AuFRaSe [P4/nmm, tetragonal] by DFT (r2SCAN) -> mean electron mass 0.21 m_e
BaBiO₆SrTa [R3, rhombohedral] by SG4 -> mean electron mass 0.62 m_e
CsNaCdS2 [P3m1] by HLE17 -> mean electron mass 0.33 m_e
AlBGa₂N₄ [P3m1, trigonal] by DFT (r2SCAN) -> mean electron mass 0.30 m_e
GeS₆Sc₂Si [R3, rhombohedral] by rev-vdW-DF2 -> mean electron mass 1.41 m_e
Li₂PRbS₂Se₂ [Fmm2, orthorhombic] by r2SCAN+D4 -> mean electron mass 0.61 m_e
Br₅Fr₂Na₃ [C2/m, monoclinic] by r2SCAN+D3(BJ)-ATM -> mean electron mass 0.34 m_e
BiLi₂LuTe₄ [P2/m, monoclinic] by SCAN -> mean electron mass 0.23 m_e
Al₃Ga₄N₇ [R3m, rhombohedral] by hybrid DFT (HSE06) -> mean electron mass 0.35 m_e
Be2CdZn2Te5 [R3m] by optB88-vdW -> mean electron mass 0.11 m_e
chalcopyrite GaLiSe₂ by hybrid DFT (HSE06) -> mean electron mass 0.26 m_e
B7N4As3 [I-4m2] by SCAN+rVV10 (remark: doubtful: the gap is so narrow that the bands may be inverted) -> mean electron mass 0.26 m_e
GaH₆PbTl [P3m1, trigonal] by MGGAC -> mean electron mass 0.49 m_e
CdSb₂ [Pna2₁, orthorhombic] by DFT (r2SCAN) -> mean electron mass 0.13 m_e
SSeSr₅Te₃ [Cm, monoclinic] by DFT (r2SCAN) (remark: doubtful) -> mean electron mass 0.38 m_e
Sc₂Se₃ [P2₁/m, monoclinic] by SCAN (remark: doubtful) -> mean electron mass 0.80 m_e